DFT results

Q: What does rev-vdW-DF2//r2SCAN+rVV10 give for the reaction [C5H12O2Si]H* + RuO4 → [C5H12O2Si]ORuO2(OH)* at a full inhibitor layer of trimethoxy(propyl)silane (bound by Si(nPr)(OMe)3 + H* → SiC5H13O2* + CH4O; 2.8 per nm²) on non-crystalline SiO2 with 4.1 surface OH groups per square nanometer (cell footprint 1.45 nm²) (remark: not checked against measurements; an unconfirmed saddle; one patch of a glass that a learned potential made; the slab has a lower form)?
A: The ΔETS (vs. separated reactants) is 0.55 eV and the activation barrier from the adsorbed state is 0.85 eV.